Computed values

Compound, Symmetry, Theory, Unit-cell edge length a [Å], c-axis length [Å], Calculated density [g/cc], Mean distance to the closest neighbouring atom [Å], avg. distance from Au to its 12 NNs [Å]
tetragonal Au4Pt4Zr, I4/mmm, r2SCAN, 8.521, 4.143, 18.32, 2.826, 2.867